First-principles data

aqueous Ge-Si scission with F⁻ as the etching species (GeH(OH)$_{2}$-SiH$_{3}$ cluster for SiGe), 3 additional explicit water molecules, 1 M etchant, direct pathway without an adduct, not the lowest path found; ωB97M-V/C-PCM//B3LYP-D4 (remark: this method missed its lab check; ωB97M-V's barriers for Ge and SiGe are far above those from measured etch rates); Gibbs free energy barrier at 25 °C (largest rise from the reactants or any preceding minimum) 121.0 kJ/mol
non-crystalline Si$_{3}$N$_{4}$ with 4.3 surface NH$_{2}$ and 4.3 surface NH per square nanometer, reaction N-H* + Ru(EtCp)2 → N-Ru(EtCp)* + EtCpH (Ru(EtCp)2 = bis(ethylcyclopentadienyl)ruthenium) at a full inhibitor layer of benzotriazole (bound by benzotriazole + NH2* → C6H4N3* + NH3; 3.4 per nm²), supercell area 1.16 nm², p$_{gas}$ = 10 Pa; transition-state theory on HSE06-D3(BJ)//r²SCAN+rVV10 (remark: not checked against measurements; a structure isn't fully relaxed; from a constrained structure, not a true saddle; its edge-sharing tetrahedra may be unusually reactive; one patch of a glass that a learned potential made; the slab has a lower form; with estimated vibrations); activation energy for reaction out of the adsorbed state from the Arrhenius equation at 250 °C 6.67 eV; lg(k/s⁻¹) for the reaction starting from the adsorbed state, 250 °C -51.3; decadic logarithm of the reaction probability per incident molecule at 250 °C -63.5
Si vacancy near the interface of SiO2 on Si(001) under 1.5% biaxial compression, 7.7 Å deep on the Si side of interface 1, 4 Si bonds at the site; r2SCAN (remark: one site in one model; shallow levels aren't counted); most stable defect charge state with the Fermi energy at the top of the silicon valence band 0.00 e; charge state of lowest formation energy at the Si conduction band minimum -1 e
a-InGaZnO (In:Ga:Zn = 1:3:2), Zn atom (bonded to 4 O at 1.95 to 1.99 Å), sample 2, generated by quenching, no defect introduced; HSE06 on r²SCAN geometries (remark: such values missed their lab check; a learned potential made the glass; the sign means little, as η is near 1); nuclear quadrupole coupling constant C_Q of ⁶⁷Zn -10.6 MHz
the aqueous oxidation of the Si-Ge bond of SiH(OH)2-GeH3 (a cluster model of SiGe) by HO2⁻, 3 further explicit waters, etchant at 1 mol/L, multistep oxidation; ωB97M-V/C-PCM//B3LYP-D4 (remark: this method missed its lab check; the change with temperature is unreliable; ωB97M-V's barriers for Ge and SiGe are far above those from measured etch rates); log10 k (Eyring, per bond, k in s⁻¹, 80 °C, 1 M etchant) 8.4
AlHI$_{2}$(a) → AlI$_{2}$(a) + H(a) on Al$_{3}$Sc(111)-Al/Sc; RPBE//rev-vdW-DF2 (remark: this method puts whole depositions too far uphill); reaction energy with each species adsorbed separately -0.18 eV
clean Ru(0001), reaction Ru(tmm)(CO)3 → C7H5O3Ru* + H* (by C-H scission; Ru(tmm)(CO)3 = tricarbonyl(trimethylenemethane)ruthenium) at a full inhibitor layer of methanesulfonic acid (bound by MeSO3H → CH3SO3* + ½ H2; 5.7 per nm²), supercell area 1.57 nm², p$_{gas}$ = 10 Pa; transition-state theory on r²SCAN+rVV10 (remark: not checked against measurements; a higher saddle may lie on the way; an inhibitor lifts off the surface, over an unknown barrier; assumes that the H is carried off; includes a rearrangement of the surface; the inhibitors move aside, over an unknown barrier; with estimated vibrations); log10 of the site-normalized net reaction rate in s⁻¹ at 150 °C, with competing channels neglected -30.1; log10 of the site-normalized net reaction rate in s⁻¹ at 250 °C, with competing channels neglected -24.6; log10 of the site-normalized net reaction rate in s⁻¹ at 350 °C, with competing channels neglected -20.8
reaction Mo((CH3)3CN)2(N(CH3)2)2(g) + 12 H2O(g) → Mo(s) + 12 CO(g) + 27 H2(g) + 2 N2(g); RPBE//rev-vdW-DF2 (remark: this method missed its lab check, putting depositions too far uphill); ΔE$_{rxn}$ (electronic) 22.85 eV; Gibbs free energy change at 200 °C for gaseous reactants and products each at 1 bar -0.36 eV; Gibbs free energy change at 300 °C for gaseous reactants and products each at 1 bar -3.98 eV; Gibbs free energy change at 400 °C for gaseous reactants and products each at 1 bar -7.64 eV
ligand redistribution WOF$_{4}$(g) + Zn(C$_{2}$H$_{5}$)$_{2}$(g) → WO(C$_{2}$H$_{5}$)F$_{3}$(g) + Zn(C$_{2}$H$_{5}$)F(g); ωB97X-D3(BJ); W-C bond length in the first product (bond formed by the reaction) 2.11 Å; Mayer's bond order for the new tungsten-carbon bond in the first-listed product 1.00; Hirshfeld charge of W in the first product 0.90 e; r(Zn–F) for the bond formed in the second product 1.76 Å; Zn–F Mayer bond order in the second product (new bond) 0.79; q(Zn) (Hirshfeld, second product) 0.56 e
(Sr, Ta) co-doped monoclinic ZrO$_{2}$ (P21/c) with 3.12% Sr and 6.25% Ta on the cation sites, zero pressure, one Zr$_{29}$Ta$_{2}$SrO$_{64}$ SQS; LDA (remark: not checked against measurements); average high-frequency dielectric constant ε$_{∞}$ 5.33
α-quartz SiO$_{2}$ (#154), fluorine-on-oxygen substitution complexed with a germanium-on-silicon substitution, charge 0, C1 symmetry, atom: the defect's F, with 1 Si as neighbours; r2SCAN; largest wavenumber from the one-atom partial Hessian (rest of the lattice frozen) 732 cm^-1; Einstein-oscillator wavenumber ν̃_E for one atom vibrating along its second-stiffest axis in an otherwise rigid lattice 239 cm^-1; single-atom vibrational frequency in the softest direction with all other atoms frozen 222 cm^-1
amorphous MoO3 with 4.1 OH per nm² (a model of molybdenum's native oxide), reaction O-H* + Hf(NMe2)4 → O-Hf(NMe2)3* + HNMe2 (Hf(NMe2)4 = tetrakis(dimethylamido)hafnium) at a full inhibitor layer of aniline (bound by aniline + OH* → C6H6N* + H2O; 2.7 per nm²), less one molecule per cell,, 1.46 nm² cell, gas at 10 Pa; transition-state theory on rev-vdW-DF2//r²SCAN+rVV10 (remark: not checked against measurements; one patch of a glass that a learned potential made; with estimated vibrations); Arrhenius activation energy for desorption of the gaseous product at 250 °C 0.73 eV; log10(k$_{des}$/s⁻¹) of the gaseous product at 250 °C 11.7
the second transition state in the aqueous cleavage of the In-O bond of In(OH)2(H2O)-OIn(OH)2(H2O) (a cluster model of In2O3) by HF2⁻, 3 further explicit waters, etchant at 1 mol/L, a path on which the metal first binds the new group; at this point: In-F forms; ωB97M-V/SMD//B3LYP-D4; WBI(In–O_leaving) 0.38; net atomic charge of the indium centre from intrinsic atomic orbitals 1.57 e; intrinsic atomic orbital (IAO) charge of the departing oxygen -0.91 e; WBI of the forming In–F bond 0.10
a 2-atom Rh cluster on bare wurtzite ZnO(10-10), lowest form found, unreacted with the surface; r²SCAN+rVV10 (remark: this method missed its lab check; rests on an intact structure that is metastable against reacting with the surface); cluster binding energy per atom vs. separated adatoms on the surface (positive = bound) 0.82 eV; dissociation energy for loss of one atom as an isolated adatom 1.63 eV; E$_{f}$/atom, referenced to the bulk metal 2.63 eV; energy released per atom on forming the adsorbed cluster from free gas-phase atoms (positive if exothermic) 3.16 eV
SiO$_{2}$/strained-Si$_{0.75}$Ge$_{0.25}$(001) (in-plane lattice constant of Si), Si atom (bonded to 3 Si at 2.36 to 2.38 Å and 1 Ge at 2.38 Å; 2.6 Å from the defect's centre; 3.2 Å into the Si0.75Ge0.25 from the interface) at interstitial H (charge -1; 3.4 Å into the Si0.75Ge0.25 from the interface) in a stack; PBEsol ΔSCF on HSE06 geometries (remark: atoms' shifts narrowly missed their lab check; one small model of the interface; the alloy is an ordered stand-in; the frozen core made Si's shifts 12% too large in test molecules); change in the same atom's Si 2p binding energy on introducing the defect -0.48 eV; Si 2p binding-energy shift excluding final-state screening, vs. the same atom with no defect -0.45 eV; screening part of the defect-induced Si 2p core-level shift (same atom, with vs. without the defect) -0.03 eV
gaseous MoH(CO)3, name: tricarbonylhydridomolybdenum; ωB97M-V//ωB97X-D3(BJ); weight of Mo-centered 4d orbitals in the relaxed anion's excess-electron orbital 29 %; weight of O-centered 2p orbitals in the relaxed anion's excess-electron orbital 22 %; weight of C-centered 2p orbitals in the relaxed anion's excess-electron orbital 18 %; weight of H-centered 1s orbitals in the relaxed anion's excess-electron orbital 15 %; weight of Mo-centered 5s orbitals in the relaxed anion's excess-electron orbital 12 %; excess-electron orbital weight outside the occupied free-atom shells (relaxed anion) 4 %
Ti$_{3}$Rh$_{5}$ (#55), geometry optimized at the r²SCAN level, axis convention c < a < b; r²SCAN + Boltzmann transport with a constant mean free path (remark: this method missed its lab check); apparent carrier concentration from the magnitude of the mean Hall coefficient at 295 K 1.76 ×10²² cm⁻³; ratio of Hall mobility to mean free path (in nm) at 295 K 1.93 cm2/V·s
amorphous HfO$_{2}$ film with W(110) top and bottom electrodes and 6.2 × 10¹⁴ cm⁻² of extra oxygen, model's 4 W atoms bonded to 13 W in the electrode in a stack; PBEsol on r²SCAN geometries (remark: atoms' shifts narrowly missed their lab check; one small model of the interface; the stack has a lower, rebuilt form); average initial-state shift of the tungsten 4f binding energy with respect to its mean value inside the electrode -0.08 eV; minimum initial-state ΔE$_{B}$(W 4f) relative to the mean E$_{B}$ inside the electrode -0.11 eV; W 4f ΔBE (initial state, max) vs. the electrode-interior average -0.03 eV
a-InGaZnO (In:Ga:Zn = 3:1:2), Zn atom (bonded to 4 O at 1.89 to 2.02 Å), sample 1, generated by quenching, no defect introduced; r²SCAN with semicore states (remark: such values missed their lab check; a learned potential made the glass); nuclear quadrupole coupling constant C_Q of ⁶⁷Zn 17.8 MHz
a-Al$_{2}$O$_{3}$ (7.2 OH/nm²), reaction O-H* + PH2(tBu) → O-PH2* + isobutane (PH2(tBu) = (tert-butyl)phosphine), surface cell area 1.11 nm²; r²SCAN+rVV10 (remark: this method missed its lab check on barriers; one patch of a glass that a learned potential made; other bonds change too; the slab has a lower form); activation energy E$_{a}$ referenced to the adsorbed state 2.91 eV; apparent barrier (transition state vs. separated reactants) 1.97 eV
amorphous In-Zn oxide (In:Zn = 1:3), O atom (bonded to 1 In and 3 Zn; to 2 In and 2 Zn without the defect; 3.09 Å from the defect) at interstitial H (charge -1; as a hydroxyl; nearest metals Zn at 2.3 Å, Zn at 2.3 Å, Zn at 2.4 Å, Zn at 2.5 Å and Zn at 2.7 Å); r2SCAN (remark: such values missed their lab check; a learned potential made the glass; it may ionize in a larger cell; metals trap two of the electrons, and in HSE06 such forms are almost never as stable as charge +1; includes a lasting rearrangement of the glass; the sign means little, as η is near 1); ¹⁷O NMR quadrupolar coupling parameter C_Q 2.78 MHz; EFG tensor asymmetry 0.97
Y$_{5}$Si$_{3}$ (#193), r²SCAN geometry; r²SCAN + SOC; ρ₀λ product along a (constant mean free path approximation) 47.6 ×10⁻¹⁶ Ω m²; (ρ₀λ)_c, constant mean free path 34.1 ×10⁻¹⁶ Ω m²; ratio λ/⟨σ⟩ of mean free path to direction-averaged conductivity (constant λ) 42.1 ×10⁻¹⁶ Ω m²
interstitial Rh in a-SiN:H with 20 at.% H, q = 0, ensemble mean over amorphous models, lowest-energy site in each; r2SCAN (remark: this method missed its lab check; the glass is a bond-switching model; the guest binds to a flaw of the glass in some cells); nearest-neighbour distance from Rh 1.78 Å
(Y, Ta) co-doped monoclinic HfO$_{2}$ (P21/c) with 6.25% Y and 6.25% Ta on the cation sites, epitaxial constraint: polar phase (001), biaxial strain 0%, orientation of lowest energy for this phase, 1 SQS, Hf$_{28}$Y$_{2}$Ta$_{2}$O$_{64}$; r²SCAN+rVV10; effective CN of Y 6.7; d$_{mean}$(Y), bond length 2.244 Å; effective CN of Hf 6.7; d$_{mean}$(Hf), bond length 2.126 Å; effective CN of Ta 6.6; d$_{mean}$(Ta), bond length 2.043 Å